We ran HSE06 on Bi3FeO6 (Cmc2_1, #36) and found that its calculated Eg^dir is 3.42 eV and its calculated SOC-corrected band gap is 2.92 eV.
When CaGa2O4 (Fd-3m) is calculated with r²SCAN, the effective mass of electrons is 0.32 m₀.
When SrPtSn2 (Immm) is calculated with r²SCAN, the D(EF) is 0.35 per eV per atom.
When Sr4V2O4(Se2O5)(SeO3)4 (Fdd2, #43) is calculated with r²SCAN, the ΔHf is -1.92 eV atom⁻¹.